DFT results

## SiHBr adsorbed on the Si-terminated TiSi(210) surface (b < c < a)
r²SCAN+rVV10//rev-vdW-DF2 results
remark: the same calculation in rev-vdW-DF2 missed its lab check
reaction energy to form it from the gases SiH4, HBr and H2: -1.66 eV

## cyclo[CH(Si)CHCHCHCH] adsorbate on the Ni-terminated δ-Ni2Si(100) facet (axes b < a < c)
RPBE//rev-vdW-DF2 results
remark: the same calculation in rev-vdW-DF2 missed its lab check
reaction energy to form it from the gases SiH4, CH4 and H2: 5.39 eV

## RuOCp adsorbed on Ru(10-11)
rev-vdW-DF2 results
remark: this method missed its lab check
formation energy ΔEf with respect to solid ruthenium and gaseous CH4, H2O and H2: 4.12 eV

## one N atom replacing one O atom in a-In2O3, at an O site originally bonded to In at 2.04 Å, In at 2.05 Å, In at 2.10 Å, Fermi level at the conduction band minimum, against ½N2 and ½O2
DD-PBE0 results
remark: a learned potential made the glass; not checked against measurements, and a related check on crystals missed; a single hole may be bound too weakly; one site in one model; may include the glass's own relaxation
formation energy in charge state 0: 4.56 eV

## SiCH2CHCH2 adsorbate on PtSi(011) with Si termination, indexed with axes b < a < c
r²SCAN+rVV10//rev-vdW-DF2 results
remark: the same calculation in rev-vdW-DF2 missed its lab check
reaction energy to form it from the gases CH4, SiH4 and H2: 1.72 eV

## Hf(N(CH3)2)3(NH3) adsorbed on Hf/N-terminated HfN(100)
optB88-vdW//rev-vdW-DF2 results
remark: the same calculation in rev-vdW-DF2 missed its lab check; the program warned about an electronic state
formation energy ΔEf with respect to solid hafnium and gaseous CH4, NH3 and H2: 0.72 eV

## Mo(NH3)Cp adsorbed on Mo/N-terminated β-Mo2N(001)
r²SCAN+rVV10//rev-vdW-DF2 results
remark: the same calculation in rev-vdW-DF2 missed its lab check
formation energy ΔEf with respect to solid molybdenum and gaseous CH4, NH3 and H2: 5.07 eV

## CHCHCH adsorbed on Ni/Si-terminated NiSi(111) precovered with 13.0 Si per nm², 1.16 nm² cell
optB88-vdW//rev-vdW-DF2 results
remark: the same calculation in rev-vdW-DF2 missed its lab check on clean surfaces
reaction energy of formation from gaseous CH4 and gaseous H2: 2.61 eV
change in adsorption energy relative to the clean surface (positive = weaker binding): 0.22 eV

## atomic H adsorbed on Mo(110) precovered with 14.3 Si per nm², 1.75 nm² cell
RPBE//rev-vdW-DF2 results
remark: the same calculation in rev-vdW-DF2 missed its lab check on clean surfaces; the surface itself rearranges
formation energy relative to H2(g): -0.33 eV

## adsorbed CCHC on Rh(211)
r²SCAN+rVV10//rev-vdW-DF2 results
remark: the same calculation in rev-vdW-DF2 missed its lab check; the slab's lower magnetic state isn't used
reaction energy of formation from gaseous CH4 and gaseous H2: 3.59 eV

## P2 on the mixed aluminum/scandium-terminated Al3Sc (111) surface
r²SCAN+rVV10//rev-vdW-DF2 results
remark: the same calculation in rev-vdW-DF2 missed its lab check
reaction energy of formation from gaseous PH3 and gaseous H2: -1.99 eV

## Rh(PF3)4 on the mixed aluminum/rhodium-terminated RhAl (110) surface
RPBE//rev-vdW-DF2 results
remark: the same calculation in rev-vdW-DF2 missed its lab check
formation energy ΔEf with respect to solid rhodium and gaseous HF, PH3 and H2: -5.01 eV

## atomic H adsorbed on Al/Ni-terminated NiAl(110) precovered with 8.5 CO per nm², 0.94 nm² cell
rev-vdW-DF2 results
remark: this method missed its lab check on clean surfaces
formation energy relative to H2(g): 0.19 eV
change in adsorption energy relative to the clean surface (positive = weaker binding): 0.50 eV

## adsorbed OCHNCHC(O)O on Cu(111)
RPBE//rev-vdW-DF2 results
remark: the same calculation in rev-vdW-DF2 missed its lab check
E_form using H2O, CH4, NH3 and H2 gases as references: 7.91 eV

## F-doped amorphous In-Ga-O (one F_O, In:Ga = 1:5), mean over sites, Fermi level at the conduction band minimum, against ½F2 and ½O2
r²SCAN results
remark: a learned potential made the glass; not checked against measurements; some of its traps are shallow in r2SCAN, and may ionise in a larger cell
formation energy in charge state -1: 0.82 eV

## SiH2OH on Si-terminated tetragonal WSi2(112)
r²SCAN+rVV10//rev-vdW-DF2 results
remark: the same calculation in rev-vdW-DF2 missed its lab check; some starts fell apart, so it may be short-lived
reaction energy to form it from the gases H2O, SiH4 and H2: -1.91 eV

## CH3N adsorbate on IrSi(011) with Si termination, indexed with axes b < a < c
rev-vdW-DF2 results
remark: this method missed its lab check
reaction energy to form it from the gases CH4, NH3 and H2: 1.19 eV

## atomic Si adsorbed on Si-terminated C54-TiSi2(111) precovered with 8.8 Si per nm², 1.36 nm² cell
rev-vdW-DF2 results
remark: this method missed its lab check on clean surfaces
reaction energy of formation from gaseous SiH4 and gaseous H2: 0.36 eV

## N on O's site in amorphous In-Zn oxide (In:Zn = 1:2), at an O site originally bonded to Zn at 1.86 Å, Zn at 1.90 Å, Zn at 1.90 Å, Fermi level at the conduction band minimum, against ½N2 and ½O2
DD-PBE0 results
remark: a learned potential made the glass; not checked against measurements, and a related check on crystals missed; a single hole may be bound too weakly; one site in one model
formation energy in charge state 0: 4.52 eV

## an O vacancy near the interface of monoclinic HfO2(001) on amorphous SiO2, 1.9 Å into the amorphous SiO2 from interface 2, at a site bonded to 2 Si, Fermi level at the VBM of monoclinic HfO2, against O2 molecules
r²SCAN results
remark: one site in one model; a nearby site is lower; a lower state of another sort isn't counted; not checked against measurements
defect formation energy in charge state +2: 1.90 eV

## one added water molecule (whole or as two hydroxyls) in amorphous In-Ga-Zn oxide (In:Ga:Zn = 1:2:1), at a site beside a void where it rests at charge 0 as two hydroxyls, with O bonded to Ga at 1.83 Å, In at 2.09 Å, and O bonded to In at 2.13 Å, In at 2.28 Å, Fermi level at the conduction band minimum, against water vapour
HSE06 (relaxed in HSE06) results
remark: a learned potential made the glass; not checked against measurements, and a related check on crystals missed; without dispersion; one site in one model
formation energy in charge state 0: -0.97 eV

## SiI(ads) on the mixed Sc–Si termination of ScSi(010) (unit cell edges c < a < b)
optB88-vdW//rev-vdW-DF2 results
remark: the same calculation in rev-vdW-DF2 missed its lab check; the program warned about an electronic state; some starts fell apart, so it may be short-lived
reaction energy to form it from the gases SiH4, HI and H2: -2.36 eV

## adsorbed CHCHCHCHCCHCHCH on Al-terminated θ-CuAl2(001)
optB88-vdW//rev-vdW-DF2 results
remark: the same calculation in rev-vdW-DF2 missed its lab check
reaction energy of formation from gaseous CH4 and gaseous H2: 8.53 eV

## cyclo-CH2CH2CHCHCH adsorption structure on Pt(111)
rev-vdW-DF2 results
remark: this method missed its lab check
reaction energy of formation from gaseous CH4 and gaseous H2: 3.41 eV